| formula | symmetry | case | method | remark | formation enthalpy [eV] |
|---|---|---|---|---|---|
| ordered Sn0.1Si0.4Ge0.5 | Imm2, orthorhombic | neutral tin on the germanium site (SnGe) (site 5 of 5), 30-atom supercell, referenced to the pure elements | r²SCAN | - | 0.32 |
| ordered In0.25Ga0.75S | R3m, rhombohedral | neutral indium on the sulfur site (InS) (site 2 of 4), 32-atom supercell, referenced to the pure elements | HSE06+D3(BJ) | doubtful: it includes the strain energy of another functional's geometry | 3.36 |
| ordered Sn0.0625Ge0.9375 | R3m, rhombohedral | neutral vacancy on the germanium sublattice (VGe) (site 14 of 15), Sn-rich environment, 48 atoms per supercell | PBEsol | doubtful | 2.28 |
| InGa2N2As | Imm2, orthorhombic | neutral vacancy on the gallium sublattice (VGa) (next to 2 N), 30-atom supercell, referenced to the pure elements | r²SCAN | - | 0.65 |
| In8PAs6Sb | Pmm2, orthorhombic | neutral fluorine interstitial (F_i), 32-atom supercell, referenced to the pure elements | PBEsol+D3(BJ) | doubtful: it includes the strain energy of another functional's geometry | -2.50 |
| WPt6In | P4/mmm, tetragonal | neutral vacancy on the platinum sublattice (VPt) (next to 4 In and 8 Pt), 32-atom supercell, referenced to the pure elements | MS1 | doubtful: it includes the strain energy of another functional's geometry | 0.73 |
| Rb2K2OBr2 | I4/mmm, tetragonal | neutral vacancy on the oxygen sublattice (VO), 35-atom supercell, referenced to the pure elements | SevenNet-0 (machine-learned potential) | - | 2.49 |
| BaAlSnH | P3m1, trigonal | neutral vacancy on the barium sublattice (VBa), 36-atom supercell, referenced to the pure elements | r²SCAN | - | 4.70 |